Calculated properties

1. clean Ru(0001), surface Ru atom (bonded to 9 Ru, and to S of the adsorbate; level with the adsorbate-free surface's top heavy atom; one of 2 alike) beside reacted MeSH (split into CH3S (on Ru) and H (on Ru)), adsorbed at an areal density of 0.99/nm²: r²SCAN on r²SCAN+rVV10 geometries (remark: other products may be lower) ground-state partial charge on Ru from Bader analysis 0.04 e, Bader charge on core-ionised Ru, counting the hole's positive charge -0.25 e
2. ruthenium interstitial in amorphous HfAl2O5, charge q = +2, average of all cells: DFT-r2SCAN (remark: a learned potential made the glass) Bader charge of Ru in the initial state of the migration 1.06 e, total magnetic moment in the initial state of migration 0 Bohr magnetons, closest-atom distance from Ru at the starting site for migration 2.06 Å, strain energy of the glass in the initial state of migration 2.96 eV
3. clean (110)-oriented RuAl surface, surface Ru atom (bonded to H, 6 Al and 4 Ru; 0.1 Å above the adsorbate-free surface's top heavy atom; one of 2 alike) beside intact adsorbed SiMe3(NHSiMe3), adsorbed at an areal density of 1.00/nm²: r²SCAN on r²SCAN+rVV10 geometries (remark: at best metastable, as a reacted form is lower) ground-state partial charge on Ru from Bader analysis -1.72 e, Bader charge on core-ionised Ru, counting the hole's positive charge -1.55 e, spread of the Ru 3d5/2 initial-state shifts across like atoms (highest minus lowest) 0.06 eV
4. a-SiO2 with one OH per six Si and one extra Ru atom, net charge +3, mean of per-cell minimum-energy sites: DFT-r2SCAN (remark: the glass is a bond-switching model) q_Bader(Ru) 1.64 e, net spin moment 2.3 Bohr magnetons
5. clean (110)-oriented RuO2 surface, surface Ru atom (bonded to 6 O; 1.1 Å below the surface's top heavy atom; one of 6 alike): r²SCAN on r²SCAN+rVV10 geometries ground-state partial charge on Ru from Bader analysis 1.76 e, Bader charge on core-ionised Ru, counting the hole's positive charge 1.29 e
6. Al3Sc in Pm-3m, Ru substituting for Al at the (111) coherent twin boundary, twin and matrix are mirror images: r²SCAN (VASP) Bader charge of Ru at the site nearest the fault plane -2.6 e, minimum Ru–Al separation for the site nearest the fault plane 2.696 Å, distance of the Ru atom from its nominal position when occupying the site nearest the fault plane 0.12 Å, Bader charge on Ru in the bulk-like region far from the fault -2.6 e, d_min(Ru–Al) far from the fault 2.752 Å, Ru off-site displacement (far from the fault plane) 0.01 Å
7. ruthenium interstitial in amorphous GeSe2, net charge +2, mean of per-cell minimum-energy sites: DFT-r2SCAN (remark: a learned potential made the glass; the guest binds to a flaw of the glass in some cells) q_Bader(Ru) 0.38 e, net spin moment 0 Bohr magnetons
8. ruthenium interstitial in amorphous HfSiO4, charge q = 0, average of all cells: DFT-r2SCAN (remark: a learned potential made the glass) Bader charge of Ru in the initial state of the migration 0.29 e, total magnetic moment in the initial state of migration 1.3 Bohr magnetons, closest-atom distance from Ru at the starting site for migration 2.08 Å, strain energy of the glass in the initial state of migration 1.55 eV
9. H–Si(111) (one Si–H bond per top-layer atom), Ru atom (bonded to 4 O) of intact adsorbed RuO4, adsorbed at an areal density of 0.87/nm²: r²SCAN on r²SCAN+rVV10 geometries (remark: at best metastable, as a reacted form is lower; a bond of the surface opens; less sure, as electrons probably drifted into a level that the hole pulls down) Bader charge on core-ionised Ru, counting the hole's positive charge 1.46 e, ΔN_Bader of the adsorbate (core-hole state minus ground state, overestimates charge transfer) 0.84
10. Ru interstitial in hydrogenated amorphous silicon nitride (a-SiN:H, 20 at.% H), net charge +3, mean of per-cell minimum-energy sites: DFT-r2SCAN (remark: the glass is a bond-switching model; charge or spin leaves the guest in some cells; an electronic state is unsure; the guest binds to a flaw of the glass in some cells) q_Bader(Ru) 0.77 e, net spin moment 1 Bohr magnetons
11. single Ru atom on freestanding 1T-HfSe2 monolayer with two Se vacancies at nearest sites on opposite faces, where the adatom comes to rest: r²SCAN+rVV10 q_Bader(Ru) -1.13 e, Hirshfeld-partitioned spin magnetization on Ru 0.00 Bohr magnetons, net spin moment 0 Bohr magnetons, r_min(Ru–Hf) 2.48 Å
12. hydroxylated α-cristobalite SiO2(101) (single silanols, 4.9 OH/nm²), Ru atom (in a molecule with no bond to the surface; bonded to 10 C) of intact adsorbed (benzene)(1,3-cyclohexadiene)ruthenium, adsorbed at an areal density of 0.61/nm²: r²SCAN on r²SCAN+rVV10 geometries ground-state partial charge on Ru from Bader analysis 0.56 e, Bader charge on core-ionised Ru, counting the hole's positive charge 0.29 e, ΔN_Bader of the adsorbate (core-hole state minus ground state, overestimates charge transfer) 0.07
13. Ru adatom on a free-standing 1T-PtS2 monolayer containing a single top-layer S vacancy, initial adsorption site, atom arriving from below: r²SCAN+rVV10 q_Bader(Ru) 0.59 e, Hirshfeld-partitioned spin magnetization on Ru 1.57 Bohr magnetons, net spin moment 2 Bohr magnetons, r_min(Ru–S) 2.21 Å, r_min(Ru–Pt) 2.65 Å
14. ruthenium interstitial in amorphous Ta3N5, net charge +4, mean of per-cell minimum-energy sites: DFT-r2SCAN (remark: a learned potential made the glass) q_Bader(Ru) 1.33 e, net spin moment 2 Bohr magnetons
15. Mo(110) with one threefold-site O atom per two top-layer Mo atoms (2×1 periodicity), Ru atom (in C6H8Ru; bonded to 4 C, and to O and 3 Mo of the surface) of reacted (benzene)(1,3-cyclohexadiene)ruthenium (split into C6H8Ru (on Mo and O) and C6H6 (with no bond to the surface)), adsorbed at an areal density of 0.89/nm²: r²SCAN on r²SCAN+rVV10 geometries (remark: other products may be lower) ground-state partial charge on Ru from Bader analysis 0.22 e, Bader charge on core-ionised Ru, counting the hole's positive charge -0.06 e, ΔN_Bader of the adsorbate (core-hole state minus ground state, overestimates charge transfer) 1.06
16. TiAlN2 in I41/amd, ruthenium replacing nitrogen (RuN), ordered alloy: DFT-r2SCAN Ru Bader charge -1.88 e, magnetic moment on the Ru atom 0.0 Bohr magnetons, relaxation volume ΔV_rel 17.8 Å³, shortest ruthenium-aluminum distance 2.17 Å, shortest ruthenium-titanium distance 2.17 Å, shortest ruthenium-nitrogen distance 2.23 Å
17. interstitial Ru in amorphous SiOCN containing 11% H, net charge +1, mean of per-cell minimum-energy sites: DFT-r2SCAN (remark: the glass is a bond-switching model) q_Bader(Ru) 0.21 e, net spin moment 1.7 Bohr magnetons
18. ruthenium interstitial in amorphous Ta2O5, charge q = +3, average of all cells: DFT-r2SCAN (remark: a learned potential made the glass) Bader charge of Ru at the highest-energy point of the migration path 1.50 e, saddle-point net spin moment for migration 1 Bohr magnetons, minimum Ru–neighbour separation at the saddle point of the migration path 1.89 Å, strain energy of the amorphous host at the migration saddle point 4.77 eV
19. bare monoclinic HfO2(-111), Ru atom (bonded to 10 C) of intact adsorbed Ru(EtCp)2, coverage 0.76 per nm²: r²SCAN on r²SCAN+rVV10 geometries ground-state partial charge on Ru from Bader analysis 0.59 e, Bader charge on core-ionised Ru, counting the hole's positive charge 0.36 e, ΔN_Bader of the adsorbate (core-hole state minus ground state, overestimates charge transfer) 0.10
20. HfN in Fm-3m, vacancy-mediated migration of ruthenium, on the N sublattice, in a pair with one N vacancy: DFT-r2SCAN Q_Bader(Ru), lowest-energy state -2.12 e, m_Ru, lowest-energy state 0.0 Bohr magnetons, defect-induced volume change upon relaxation, lowest-energy state 15.9 Å³, shortest Ru–Hf interatomic distance in the most stable configuration 2.39 Å
21. single Ru adatom on suspended graphene containing a triple vacancy, where the adatom comes to rest: r²SCAN+rVV10 q_Bader(Ru) 0.81 e, Hirshfeld-partitioned spin magnetization on Ru 0.00 Bohr magnetons, net spin moment 0 Bohr magnetons, r_min(Ru–C) 2.01 Å
22. Ru on Ti's site in amorphous TiSi, mean over sites: DFT-r2SCAN (remark: a learned potential made the glass) q_Bader(Ru) -1.01 e, V_Bader(Ru) 18.9 Å³, magnetic moment on Ru 0.0 Bohr magnetons, shortest interatomic distance from Ru 2.39 Å
23. TiN in Fm-3m, Ru on Ti's site at the top of the slip by 1/2[1-10] on (110): DFT-r2SCAN Bader charge of Ru at the site nearest the fault plane 0.59 e, nearest-neighbour distance of Ru at the site closest to the fault plane 2.066 Å, Bader charge on Ru in the bulk-like region far from the fault 0.99 e, Ru nearest-neighbour distance far from the fault plane 2.149 Å, relaxation volume far from the fault 0.7 Å³
24. clean C54 TiSi2(001) surface, Ru atom (in O4Ru; bonded to 4 O, and to Si and 2 Ti of the surface) of reacted RuO4 (split into O3Ru (on Si and Ti) and O (on Si and Ti)), adsorbed at an areal density of 0.64/nm²: r²SCAN on r²SCAN+rVV10 geometries (remark: the thin slab distorts; the surface is metastable, as it has a lower form; other products may be lower) ground-state partial charge on Ru from Bader analysis 0.51 e, Bader charge on core-ionised Ru, counting the hole's positive charge 0.32 e, ΔN_Bader of the adsorbate (core-hole state minus ground state, overestimates charge transfer) 1.01
25. Nb2N in P-31m, vacancy-mediated migration of ruthenium, on the Nb sublattice, in a pair with one Nb vacancy: DFT-r2SCAN (remark: a structure wasn't relaxed in its final electronic state) Q_Bader(Ru), lowest-energy state -0.22 e, m_Ru, lowest-energy state 0.0 Bohr magnetons, defect-induced volume change upon relaxation, lowest-energy state -7.2 Å³, shortest Ru–N interatomic distance in the most stable configuration 2.08 Å
26. gaseous bis(cyclopentadienyl)ruthenium (RuCp2), Ru atom (bonded to 10 C), molecule in isolation: r²SCAN on r²SCAN+rVV10 geometries ground-state partial charge on Ru from Bader analysis 0.59 e, Bader charge on core-ionised Ru, counting the hole's positive charge 0.38 e
27. HfB2 in P6/mmm, ruthenium replacing boron (RuB): DFT-r2SCAN Ru Bader charge -1.36 e, magnetic moment on the Ru atom 0.0 Bohr magnetons, relaxation volume ΔV_rel 17.1 Å³, shortest ruthenium-boron distance 2.00 Å, shortest ruthenium-hafnium distance 2.59 Å
28. Mo2C in Pbcn, ruthenium replacing carbon (RuC): DFT-r2SCAN Ru Bader charge -0.83 e, magnetic moment on the Ru atom 0.0 Bohr magnetons, relaxation volume ΔV_rel 13.6 Å³, shortest ruthenium-molybdenum distance 2.26 Å
29. ruthenium interstitial in amorphous Y2Si2O7, net charge +3, mean of per-cell minimum-energy sites: DFT-r2SCAN (remark: a learned potential made the glass) q_Bader(Ru) 1.52 e, net spin moment 2 Bohr magnetons